Simulation summary

In2GaAl2P5 [R3m, no. 160]
functional: r2SCAN+SOC
remark: doubtful: it includes the strain energy of another functional's geometry
formation energy: -0.5 eV/atom

InSbSTe2 [R3m, no. 160]
functional: PBE+D3(BJ)
remark: without LO-TO splitting
highest zone-center phonon: 213 cm-1

Al2GaP2As(010) slab [Imm2, no. 44], 17.6 Å thick
functional: PBEsol+D3(BJ)
remark: doubtful: it includes the strain energy of another functional's geometry
surface energy: 1.3 J/m2

Sn5Si [P-3m1, no. 164], neutral interstitial copper atom, Sn-rich limit, 36-atom supercell
functional: PBEsol
remark: doubtful
formation energy: 0.9 eV

NbMoCr2Al2C2 [P3m1, no. 156]
functional: PBEsol
remark: doubtful: the average over energy may be far from the value at the Fermi level itself, and can even change the other way
density of states within about 0.4 eV of the Fermi level: 0.653 states/eV per atom

TaTi3Si4 [Pmmm]
functional: PW91
formation energy: -0.4 eV/atom

Nb2CN [Pmmn], (001) surface, 12.5 Å film
functional: PBEsol
mean distance to the nearest neighbour: 2.155 Å
distance between the film's outermost nuclei: 10.88 Å
shortest distance between two atoms: 2.064 Å

Sr3Sc2Cu2O5S2 [I4/mmm]
functional: PBEsol
calculated widest gap near the Fermi level: 1.884 eV
calculated gap between filled and empty levels: 1.884 eV
experimental value: optical gap 3.1 eV (polycrystal, direct, bulk sample)